First-principles data

formula & symmetry & theory & remark & result & lab value \\
\hline
Cl3ILi4 & Pm-3m & hybrid DFT (HSE06) & - & calculated minimum vertical gap between the valence and conduction bands 6.58 eV; calculated Eg^SOC 6.33 eV & - \\
Se4SiSrZn & I222 & r²SCAN+rVV10 & - & crystal density 4.55 g/cm3; energy above the convex hull of competing phases 3 meV/atom; E_coh per atom 3.90 eV atom⁻¹ & Se4SiSrZn (orthorhombic): density 4.503 g/cm³ (calculated from X-ray cell) \\
BiTaS2 & P63/mmc & DFT (r2SCAN) & - & formation energy per atom -0.90 eV atom⁻¹ & - \\
B2Be3C4N4 & C2 & r²SCAN+rVV10 & without LO-TO splitting & highest Γ-point phonon frequency 2021 cm^-1 & - \\
AsGa2LiSe2 & I-4m2 & hybrid DFT (HSE06) & - & total magnetic moment per atom 0.00 μ_B/atom & - \\
InNTh3 & Pm-3m & DFT (r2SCAN) & - & crystal density 10.92 g/cm3; energy above the convex hull of competing phases 22 meV/atom; E_coh per atom 5.84 eV atom⁻¹; DOS(EF) 0.87 per eV per atom & - \\
HgPb2P2 & P-3m1 & DFT (r2SCAN) & - & total magnetic moment per atom 0.00 μ_B/atom & - \\
F4Li2Mg & Cmmm & DFT (r2SCAN) & - & crystal density 2.68 g/cm3; energy above the convex hull of competing phases 77 meV/atom; E_coh per atom 4.58 eV atom⁻¹ & - \\
AgCl5Cs2Ge & Cm & DFT (r2SCAN) & - & V/N 31.8 Å^3/atom & - \\
OsSTe & P213 & DFT (r2SCAN) & - & crystal density 10.46 g/cm3; E_coh per atom 4.68 eV atom⁻¹ & - \\
Tc2BH & P63/mmc & DFT (r2SCAN) & - & energy above the convex hull of competing phases 15 meV/atom & - \\
BeBrY & P-3m1 & r²SCAN+rVV10 & - & formation energy per atom -1.03 eV atom⁻¹ & - \\